{"compound": "4H-CSi", "system": "S–N defect pair (S_{C}–N_{C}), 4H polytype, charge 0, spin 1/2, on the hexagonal site of C and the quasi-cubic site of C, about Cs symmetry, nucleus: Si with 4 C at 1.88 to 1.90 Å, 2.75 Å from the atom with the most spin", "method": "r2SCAN on HSE06 geometries", "remark": "probably depends on the cell's size", "N↑ − N↓ in the atom's Voronoi cell [electrons]": 0.059}
{"compound": "HfZrO4 (hafnium zirconium oxide)", "space_group": "Pc, No. 7", "system": "La–F defect pair (La_{Zr}–F_{O}), polar orthorhombic phase, Hf and Zr in alternate (001) planes, charge +1, spin 1/2, on the O site with 2 Hf and 1 Zr at a mean 2.11 Å, about C1 symmetry, nucleus: Hf with 7 O at 2.02 to 2.27 Å, 4.02 Å from the atom with the most spin", "method": "DD-PBE0 on HSE06 geometries", "remark": "a lower, rearranged state exists", "N↑ − N↓ in the atom's Voronoi cell [electrons]": 0.008}
{"compound": "monoclinic O2Zr", "system": "Si–C defect pair (Si_{Zr}–C_{O}), charge +3, spin 1/2, on the O site with 3 Zr at a mean 2.09 Å, about C1 symmetry, nucleus: Si with 4 O at 1.71 to 1.84 Å and 1 C at 1.85 Å, part of the defect, 1.85 Å from the atom with the most spin", "method": "r2SCAN on HSE06 geometries", "N↑ − N↓ in the atom's Voronoi cell [electrons]": 0.021}
{"compound": "ferroelectric orthorhombic HfO2", "system": "vacancy–Y defect pair (Vac_{O}–Y_{Hf}), charge +2, spin 1/2, on the O site with 3 Hf at a mean 2.10 Å, about C1 symmetry, nucleus: Hf with 7 O at 2.05 to 2.21 Å, 2.13 Å from the atom with the most spin", "method": "PBEsol on HSE06 geometries", "remark": "the electron may be partly the host's own", "N↑ − N↓ in the atom's Voronoi cell [electrons]": -0.012}
{"compound": "diamond cubic Si", "space_group": "Fd-3m", "system": "S on Si's site next to Te on Si's site, charge +1, spin 1/2, about Cs symmetry, nucleus: Te with 3 Si at 2.56 to 2.57 Å, part of the defect, 4.04 Å from the atom with the most spin", "method": "r2SCAN on HSE06 geometries", "remark": "probably depends on the cell's size; sensitive to the k-mesh", "N↑ − N↓ in the atom's Voronoi cell [electrons]": 0.011}
{"compound": "Ge", "system": "Cu substitutional, at the measured lattice, charge -2, spin 1/2, about Cs symmetry, nucleus: Cu with 4 Ge at 2.30 to 2.35 Å, part of the defect, 2.35 Å from the atom with the most spin", "method": "r2SCAN on HSE06 geometries", "remark": "probably depends on the cell's size; sensitive to the k-mesh", "N↑ − N↓ in the atom's Voronoi cell [electrons]": 0.161}
{"compound": "zinc-blende GaP", "space_group": "F-43m", "system": "Te on P's site next to a vacancy of Ga, charge -1, spin 1/2, about Cs symmetry, nucleus: Ga with 4 P at 2.35 to 2.38 Å, 2.35 Å from the atom with the most spin", "method": "PBEsol on HSE06 geometries", "N↑ − N↓ in the atom's Voronoi cell [electrons]": 0.008}
{"compound": "hafnon (HfO4Si)", "system": "P–P defect pair (P_{Si}–P_{Si}), charge -1, spin 1/2, about C1 symmetry, nucleus: P with 3 O at 1.55 to 1.58 Å and 1 P at 2.23 Å, part of the defect, 2.23 Å from the atom with the most spin", "method": "r2SCAN on HSE06 geometries", "remark": "this charge is never the stable one", "N↑ − N↓ in the atom's Voronoi cell [electrons]": 0.068}